At the optB88-vdW//rev-vdW-DF2 level, the reaction cyclo[CH(SiCl2)CHCHCHCH]* → cyclo[CH(SiCl)CHCHCHCH]* + Cl* on Si-terminated hexagonal MoSi2(10-11) (remark: the same calculation in rev-vdW-DF2 missed its lab check) shows an activation barrier from the adsorbed reactant of 0.15 eV.
At the rev-vdW-DF2 level, the reaction cyclo[C(CH2CH3)CH2CH2CHCH]* → EtCpH* + H* on Rh(111) (EtCpH: 1-ethylcyclopentadiene) (remark: this method missed its lab check) shows an activation barrier from the adsorbed reactant of 0.34 eV.
According to optB88-vdW//rev-vdW-DF2, the reaction cyclo[C(CCH)CHCHCHCHCH]* → cyclo[C(CCH)CCHCHCHCH]* + H* on Mo(110) precovered with 10.7 O per nm² (in-plane cell area 1.12 nm²) (remark: the same calculation in rev-vdW-DF2 missed its lab check on clean surfaces' barriers; the layer rearranges into a higher form than its reference, and a lower one may exist; the layer has a lower arrangement that the search missed) has an activation barrier from the adsorbed reactant of 1.47 eV.
At the optB88-vdW//rev-vdW-DF2 level, the reaction BC* → B* + C* on Ni/Si-terminated NiSi(111) (remark: the same calculation in rev-vdW-DF2 missed its lab check) shows an activation barrier from the adsorbed reactant of 1.38 eV.
At the r2SCAN+rVV10//rev-vdW-DF2 level, CHCC(C)CHCHC(a) → CCHCHC(C)CC(a) + H(a) on the Ir(211) facet (remark: the same calculation in rev-vdW-DF2 missed its lab check) shows an activation barrier from the adsorbed reactant of 0.86 eV.
At the RPBE//rev-vdW-DF2 level, CH$_3$CHC* → CH$_2$CHC* + H* on the Si-terminated C54-TiSi$_2$(111) surface shows an activation barrier from the adsorbed reactant of 1.39 eV.
According to RPBE//rev-vdW-DF2, the reaction SiCl2N(CH3)2* → SiClN(CH3)2* + Cl* on Ru/Si-terminated CsCl-type RuSi(110) has an activation barrier from the adsorbed reactant of 0.59 eV.
According to optB88-vdW//rev-vdW-DF2, the reaction Ir(EtCp)(cod)* → Ir(cod)* + (EtCp)* on Al/Ir-terminated IrAl(110) (cod: 1,5-cyclooctadiene) (remark: the same calculation in rev-vdW-DF2 missed its lab check; the saddle is mainly another motion than the bond's breaking) has an activation barrier from the adsorbed reactant of 1.28 eV and an energy of the transition state relative to the gas-phase reactant of 0.15 eV.